Computed values

AgCeF<sub>6</sub>Mn (space group #163) was studied in r2SCAN+U, where its average volume per atom equals 16 A^3/atom.

LaOs4B4 (space group P42/n) was studied in r²SCAN, where its average volume per atom equals 13 A^3/atom.